Task: estimate the ωB97X-D3(BJ) result for the reactant complex of the gas-phase ligand exchange MoHCp(CO)3 + Al(CH3)3 → Mo(CH3)Cp(CO)3 + AlH(CH3)2 (singlet).
Answer: Mo-H internuclear distance for the bond broken in going from reactants to products 1.71 angstrom, Mayer bond order of the Mo–H bond broken in the reaction 0.66, Al-C internuclear distance for the bond broken in going from reactants to products 1.97 angstrom, Mayer bond order of the Al–C bond broken in the reaction 1.06, Mo–C distance (bond formed in the reaction) 4.10 angstrom and Mayer bond order (MBO) of the Mo–C bond created during the reaction 0.00